Computed values

Compound; Symmetry; System; Method; Remark; Result
LaAu₂AgAl₂; P3̄m1; neutral vacancy on the Ag sublattice, 24-atom cell, from the pure elements; SevenNet-l3i5 (machine-learned potential); -; defect formation energy 0.58 eV
Ti₃Cu₄Al₂; P3̄m1; (112̄0) facet, 4.2 Å film; r²SCAN; -; surface energy 1.83 J/m²
NaCl-type NpSe; -; (110) facet, 10.1 Å film; LDA+SOC; -; net moment 1.74 μB per atom
Ta3W2; I4/mmm; Nb substituting for W, 1 in 10; TM; doubtful: it includes the strain energy of another functional's geometry; substitution energy 0.25 eV
AuPd₂InSn₂; -; (101̄0) thin film, about 12 Å thick (on the ordered crystal's own axes), with Bi for the outermost Sn; r²SCAN; -; work function 4.14 eV
WCo₄Rh₄; Cm; -; MACE-MPA-0 (machine-learned potential); -; elastic Debye temperature 442.7 K
SrNiSi₂; R3m; (112̄0) facet, 7.8 Å film; PBEsol; -; work function 3.46 eV
TiHf₄NbC₆; P3m1; neutral interstitial C, 48-atom cell; r²SCAN; -; density of states within about 0.4 eV of the Fermi level 0.198 states/eV per atom